| Crystal | Space group | Functional | Result |
|---|---|---|---|
| rhombohedral NiCu | No. 166 | r²SCAN | electrons per atom (filled shells, Ni 3d) 8.8; band centre from the Fermi level (filled shells, Ni 3d) -2.16 eV; electrons per atom (filled shells, Cu 3d) 9.8; band centre from the Fermi level (filled shells, Cu 3d) -3.06 eV |
| V2Ru2Ge | R-3m | r²SCAN | electrons per atom (filled shells, V 3d) 3.9; band centre from the Fermi level (filled shells, V 3d) -2.36 eV; electrons per atom (filled shells, Ru 4d) 7.4; band centre from the Fermi level (filled shells, Ru 4d) -3.42 eV; electrons per atom (filled shells, Ge 4s) 1.3; band centre from the Fermi level (filled shells, Ge 4s) -10.52 eV |
| Tl4GaI5 | I4 | r2SCAN+rVV10 | electrons per atom (filled shells, I 5p) 5.2; band centre from the valence band top (filled shells, I 5p) -1.97 eV |
| monoclinic Tl3Pb2NpSe6 | No. 12 | r2SCAN+rVV10 | electrons per atom (filled shells, Np 6d) 2.5; electrons per atom (filled shells, Np 5f) 3.9; band centre from the valence band top (filled shells, Np 5f) -0.95 eV; electrons per atom (filled shells, Se 4p) 4.4; band centre from the valence band top (filled shells, Se 4p) -1.91 eV |
| monoclinic BiTeO4F | No. 12 | r²SCAN | electrons per atom (filled shells, Bi 6s) 1.8; band centre from the valence band top (filled shells, Bi 6s) -7.40 eV; electrons per atom (filled shells, Bi 6p) 1.1; band centre from the valence band top (filled shells, Bi 6p) -4.13 eV; electrons per atom (filled shells, Te 5s) 0.7; band centre from the valence band top (filled shells, Te 5s) -8.73 eV |
| hexagonal Sc3RhPtGa3Ge | No. 174 | r²SCAN | electrons per atom (filled shells, Sc 3d) 1.8; band centre from the Fermi level (filled shells, Sc 3d) -2.26 eV; electrons per atom (filled shells, Rh 4d) 8.4; band centre from the Fermi level (filled shells, Rh 4d) -2.68 eV; electrons per atom (filled shells, Pt 5d) 8.9; band centre from the Fermi level (filled shells, Pt 5d) -3.97 eV |
| monoclinic RbAgZnCl4 | No. 11 | r2SCAN+rVV10 | electrons per atom (filled shells, Rb 4p) 6.0; band centre from the valence band top (filled shells, Rb 4p) -9.55 eV; electrons per atom (filled shells, Ag 4d) 9.9; band centre from the valence band top (filled shells, Ag 4d) -1.50 eV; electrons per atom (filled shells, Zn 3d) 10; band centre from the valence band top (filled shells, Zn 3d) -5.78 eV |
| monoclinic MnFeTe4 | No. 12 | r2SCAN+rVV10 | electrons per atom (filled shells, Te 5p) 4.4; band centre from the Fermi level (filled shells, Te 5p) -3.10 eV |
| tetragonal La2TiPd4Sb3 | No. 115 | r²SCAN | electrons per atom (filled shells, Pd 4d) 9.3; band centre from the Fermi level (filled shells, Pd 4d) -3.64 eV; electrons per atom (filled shells, Sb 5s) 1.5; band centre from the Fermi level (filled shells, Sb 5s) -10.22 eV; electrons per atom (filled shells, Sb 5p) 3.6; band centre from the Fermi level (filled shells, Sb 5p) -3.55 eV |
| cubic TaNi4Pd | No. 216 | r²SCAN | electrons per atom (filled shells, Ta 5d) 4.0; band centre from the Fermi level (filled shells, Ta 5d) -3.04 eV; electrons per atom (filled shells, Ni 3d) 8.8; band centre from the Fermi level (filled shells, Ni 3d) -2.14 eV; electrons per atom (filled shells, Pd 4d) 9.3; band centre from the Fermi level (filled shells, Pd 4d) -3.38 eV |
| rhombohedral Sr7Zr(BO3)6 | No. 148 | r²SCAN | electrons per atom (filled shells, Zr 4d) 1.8; band centre from the valence band top (filled shells, Zr 4d) -4.01 eV; electrons per atom (filled shells, B 2p) 1.1; band centre from the valence band top (filled shells, B 2p) -3.97 eV; electrons per atom (filled shells, O 2p) 5.1; band centre from the valence band top (filled shells, O 2p) -2.34 eV |
| monoclinic Cu3In2(PO4)4 | No. 14 | r2SCAN+U | electrons per atom (filled shells, Cu 3d) 9.2; band centre from the valence band top (filled shells, Cu 3d) -3.26 eV; electrons per atom (filled shells, In 5s) 0.5; band centre from the valence band top (filled shells, In 5s) -6.61 eV; electrons per atom (filled shells, In 5p) 0.7; band centre from the valence band top (filled shells, In 5p) -5.07 eV |
| triclinic CsScTe3O8 | No. 2 | r²SCAN | electrons per atom (filled shells, Cs 5p) 6.0; band centre from the valence band top (filled shells, Cs 5p) -6.07 eV; electrons per atom (filled shells, Sc 3d) 1.1; band centre from the valence band top (filled shells, Sc 3d) -2.80 eV; electrons per atom (filled shells, Te 5s) 1.3; band centre from the valence band top (filled shells, Te 5s) -7.89 eV |
| tetragonal ScZrNi2Sb2 | No. 122 | r²SCAN | electrons per atom (filled shells, Sb 5s) 1.5; band centre from the Fermi level (filled shells, Sb 5s) -11.11 eV; electrons per atom (filled shells, Sb 5p) 3.8; band centre from the Fermi level (filled shells, Sb 5p) -4.50 eV |
| orthorhombic La4Rh3Ge | No. 25 | r²SCAN | electrons per atom (filled shells, La 5d) 2.1; band centre from the Fermi level (filled shells, La 5d) -2.11 eV; electrons per atom (filled shells, La 4f) 0.2; band centre from the Fermi level (filled shells, La 4f) -1.75 eV; electrons per atom (filled shells, Rh 4d) 8.4; band centre from the Fermi level (filled shells, Rh 4d) -2.33 eV |
| tetragonal CrFe3Pd12 | No. 123 | r²SCAN | electrons per atom (filled shells, Cr 3d) 4.8; band centre from the Fermi level (filled shells, Cr 3d) -1.68 eV; electrons per atom (filled shells, Fe 3d) 6.3; band centre from the Fermi level (filled shells, Fe 3d) -4.05 eV; electrons per atom (filled shells, Pd 4d) 9.3; band centre from the Fermi level (filled shells, Pd 4d) -2.94 eV |